* Sn2Sb3O10 in C2/m, No. 12: OFR2 (remark: doubtful: it includes the strain energy of another functional's geometry) ΔHf -1.41 eV atom⁻¹
* Sc2NbB6 in P6/mmm, No. 191: AM05 ΔHf -0.96 eV atom⁻¹
* Sr5CaNi3Si9 in Amm2, No. 38: DFT (r2SCAN) ΔHf -0.53 eV atom⁻¹
* La4RuCu2Au in Pmm2, No. 25: PET-OMAD-S (machine-learned potential) ΔHf -0.38 eV atom⁻¹
* KCaBrI2 in P2_1/m, No. 11: DFT (r2SCAN) ΔHf -2.04 eV atom⁻¹
* Sc2TiRu3Si3 in Amm2, No. 38: r²SCAN+rVV10 ΔHf -0.96 eV atom⁻¹
* V5Mo2 in C2/m, No. 12: DFT (PBEsol) ΔHf -0.09 eV atom⁻¹
* Ag4Cu in P4/mmm: r²SCAN+D3(BJ) ΔHf 0.05 eV atom⁻¹
* MnAgZn in P4/nmm, No. 129: hybrid DFT (HSE06) (remark: doubtful: it includes the strain energy of another functional's geometry) ΔHf 0.69 eV atom⁻¹
* Rh3BSn in P4/mbm, No. 127: BEEF-vdW (remark: doubtful: it includes the strain energy of another functional's geometry) ΔHf -0.42 eV atom⁻¹
* CaZn3Ga in I4mm, No. 107: r²SCAN+rVV10 (remark: doubtful: it includes the strain energy of another functional's geometry) ΔHf -0.32 eV atom⁻¹
* Cs4H2FBr in Pmmm, No. 47: rMS-RPBEl (remark: doubtful: it includes the strain energy of another functional's geometry) ΔHf -1.12 eV atom⁻¹
* Cd2Zn2TeS3 in Cm, No. 8: PET-MAD-S 1.6+D3(BJ) (machine-learned potential) ΔHf -0.78 eV atom⁻¹
* Zr4Cr2Ti5Mn in Amm2, No. 38: hybrid DFT (HSE06) ΔHf 0.40 eV atom⁻¹
* Sc5SiSe2S3 in C2/m, No. 12: DFT (r2SCAN) ΔHf -1.87 eV atom⁻¹
* Ba3Cd4Au4 in Immm, No. 71: DFT (LDA) (remark: doubtful: it includes the strain energy of another functional's geometry) ΔHf -0.50 eV atom⁻¹
* LaYAgAl in P4mm, No. 99: DFT (LDA) (remark: doubtful: it includes the strain energy of another functional's geometry) ΔHf -0.33 eV atom⁻¹
* HfRu2Si2 in I4/mmm, No. 139: DFT (PBEsol) ΔHf -0.76 eV atom⁻¹
* TaTiMoPt in I4/mmm, No. 139: OFR2 (remark: doubtful: it includes the strain energy of another functional's geometry) ΔHf -0.52 eV atom⁻¹
* Ta2W3 in R-3m: DFT (PBEsol) ΔHf -0.12 eV atom⁻¹
* BaZnIn in C2/m: DFT (PBEsol) ΔHf -0.34 eV atom⁻¹
* BaAu2VSe4 in I222: DFT (PBEsol) ΔHf -0.69 eV atom⁻¹
* HfZr5MnZn5 in Imm2: hybrid DFT (HSE06) (remark: doubtful: it includes the strain energy of another functional's geometry) ΔHf -0.14 eV atom⁻¹
* C14 TiCr2 in P63/mmc: SevenNet-l3i5 (machine-learned potential) ΔHf -0.18 eV atom⁻¹